Simulation summary

Compound; Symmetry; Case; Theory; Remark; Total spin magnetic moment of the cell [μB]; Largest atomic spin magnetic moment [μB]
monoclinic WO3; P21/c; Sc substituting for W (site 1 of 2), 1 in 8; DFT (LDA); doubtful; 0.066; 0.033
SnSr₂O₄; P4₂/ncm; Mn on the Sn site (Mn_Sn), 1 in 4; SCAN+rVV10; -; 3; 2.712
KNaPdS2; Cmc21; neutral Na vacancy, 50-atom cell; r2SCAN+D3(BJ); -; 0.979; 0.074
ZrHfSSe₃; P3m1; I on the S site (I_S) (next to 3 Zr), 1 in 6; DFT (r2SCAN); doubtful: the moment doesn't fit the electron count, so bands are partly filled on this k-mesh; 0.595; 0.099